Calculated properties

Crystal  Symmetry  Case  Method  Remark  Result
W₂Se₃Te  No. 156  +3% biaxial strain parallel to (0001), zero out-of-plane strain  rVV10  -  strain-induced change in total energy 23.16 meV atom⁻¹; mean in-plane normal stress in the tension-positive convention 5.146 GPa
orthorhombic barium disilicide  -  uniaxially strained by +1.5% along [001]  DFT-r2SCAN  -  strain-induced change in total energy 0.992 meV atom⁻¹; uniaxial stress (tension positive) 0.708 GPa
Cd₃ZnSe₄  No. 38  +3.6% [010]/[100] shear strain  PET-OMat-S (machine-learned potential)  -  strain-induced change in total energy 1.245 meV atom⁻¹; shearing stress 0.387 GPa
CrSi2  Fddd  +3% biaxial strain in the (001) plane  DFT-r2SCAN  -  strain-induced change in total energy 20.60 meV atom⁻¹; mean in-plane normal stress in the tension-positive convention 8.911 GPa
Cs₂Al₂P₂S  No. 12  (001) biaxial strain, ε = -1%  PET-OMat-S (machine-learned potential)  -  strain-induced change in total energy 1.328 meV atom⁻¹; mean in-plane normal stress in the tension-positive convention -0.723 GPa
Cd₃HgS₂Te₂  No. 156  uniaxially strained by +1% along [0001]  MACE-MPA-0 (machine-learned potential)  -  strain-induced change in total energy 0.478 meV atom⁻¹; uniaxial stress (tension positive) 0.489 GPa
YScV₂O₈  No. 82  (001) biaxial strain, ε = +1.5%  DFT (LDA)  -  strain-induced change in total energy 4.837 meV atom⁻¹; mean in-plane normal stress in the tension-positive convention 4.734 GPa
MgB₂GeN₄  No. 121  +2.4% axial strain along [100] at fixed cross-section  rev-vdW-DF2  -  strain-induced change in total energy 4.849 meV atom⁻¹; uniaxial stress (tension positive) 8.055 GPa
Zn₂SSe  No. 115  (001) biaxial strain, ε = +0.8%  LAK  -  strain-induced change in total energy 0.513 meV atom⁻¹; mean in-plane normal stress in the tension-positive convention 0.374 GPa
beta-yttrium disilicate  -  +1.5% biaxial strain parallel to (100), zero out-of-plane strain  vdW-DF3-opt2  -  strain-induced change in total energy 5.047 meV atom⁻¹; mean in-plane normal stress in the tension-positive convention 4.181 GPa
beryllium oxide  No. 87  +4.5% biaxial strain parallel to (001), zero out-of-plane strain  Tersoff (force field)  -  strain-induced change in total energy 39.21 meV atom⁻¹; mean in-plane normal stress in the tension-positive convention 13.67 GPa
GaBr₂I  No. 194  (11-20) biaxial strain, ε = -1.5%  DFT-PBEsol  -  strain-induced change in total energy 0.616 meV atom⁻¹; mean in-plane normal stress in the tension-positive convention -0.146 GPa
Rb₂LiIrBr₆  No. 164  (11-20) biaxial strain, ε = +2.4%  r2SCAN+SOC  -  strain-induced change in total energy 2.762 meV atom⁻¹; mean in-plane normal stress in the tension-positive convention 0.568 GPa
ScAlPAs  R3m  +1% biaxial strain in the (11-20) plane  PET-MAD-S 1.6 (machine-learned potential)  -  strain-induced change in total energy 1.768 meV atom⁻¹; mean in-plane normal stress in the tension-positive convention 1.181 GPa
Li2TaNbO6  Amm2  -0.5% biaxial strain in the (001) plane  PET-OMat-S (machine-learned potential)  -  strain-induced change in total energy 0.320 meV atom⁻¹; mean in-plane normal stress in the tension-positive convention -0.762 GPa
InFeB₂O₆  No. 148  uniaxially strained by +2% along [11-20]  MACE-MPA-0 (machine-learned potential)  not the ground state  strain-induced change in total energy 2.986 meV atom⁻¹; uniaxial stress (tension positive) 4.757 GPa
Sc₂Se₂Te  No. 71  (100) biaxial strain, ε = +1%  AM05  -  strain-induced change in total energy 1.664 meV atom⁻¹; mean in-plane normal stress in the tension-positive convention 1.002 GPa
Pb₃Sn₂SeTe₄  No. 166  (11-20) biaxial strain, ε = +0.8%  PET-OMat-S (machine-learned potential)  -  strain-induced change in total energy 0.970 meV atom⁻¹; mean in-plane normal stress in the tension-positive convention 0.557 GPa
diniobium carbide  No. 164  (10-10) biaxial strain, ε = +2.4%  SevenNet-0 (machine-learned potential)  -  strain-induced change in total energy 14.12 meV atom⁻¹; mean in-plane normal stress in the tension-positive convention 6.553 GPa
Al₂Se₂Te  No. 109  uniaxially strained by -3% along [100]  PET-OMAD-S (machine-learned potential)  -  strain-induced change in total energy 4.136 meV atom⁻¹; uniaxial stress (tension positive) -1.477 GPa
Ba₂MgInZn₂Ga₄  No. 21  (001) biaxial strain, ε = -1.5%  DFT-PBEsol  -  strain-induced change in total energy 3.385 meV atom⁻¹; mean in-plane normal stress in the tension-positive convention -1.604 GPa
In₃AlAs₄  No. 160  uniaxially strained by +2.4% along [11-20]  SOGGA  -  strain-induced change in total energy 3.526 meV atom⁻¹; uniaxial stress (tension positive) 1.764 GPa
In₅As₂Sb₃  No. 44  (001) biaxial strain, ε = -1.5%  PET-OMat-S (machine-learned potential)  -  strain-induced change in total energy 2.546 meV atom⁻¹; mean in-plane normal stress in the tension-positive convention -0.839 GPa
HfSnO₄  No. 65  (001) biaxial strain, ε = +0.5%  DFT-r2SCAN  -  strain-induced change in total energy 0.594 meV atom⁻¹; mean in-plane normal stress in the tension-positive convention 1.839 GPa